{"compound": "crystalline SiGe (F-43m) containing 6.25 Se_Ge impurities per hundred Ge sites (1.5×10²¹ cm⁻³)", "system": "long-range-ordered alloy, regularly spaced neutral dopants, constrained to the pristine r2SCAN cell, no SO coupling", "method": "r2SCAN", "remark": "not checked against measurements", "computed bandgap of the undoped material [eV]": 0.774}
{"compound": "tetragonal strontium titanium oxide", "system": "Co-for-Ti substitution, charge 0, spin 1/2, about C1 symmetry, nucleus: O with 1 Co at 1.82 Å, 1 Ti at 2.16 Å and 4 Sr at 2.67 to 2.74 Å, 1.82 Å from the atom with the most spin", "method": "r²SCAN on HSE06 geometries", "remark": "some of the distortion may be the host's own; in a test radical the isotropic part was over 25% off the all-electron value", "isotropic part of the ¹⁷O hyperfine tensor [MHz]": -11.6, "A_dip(¹⁷O) (A∥ = A_iso + 2A_dip) [MHz]": -17.6}